crystal  case  theory  remark  ¹⁷O QCC (C_Q) [MHz]  η (EFG)
amorphous In-Ga-Zn-O (In:Ga:Zn = 2:1:3)  O atom (bonded to 2 In and 1 Zn at 1.97 to 2.13 Å), pristine structure from quench run 6  r2SCAN meta-GGA  such values missed their lab check; a learned potential made the glass  5.70  0.28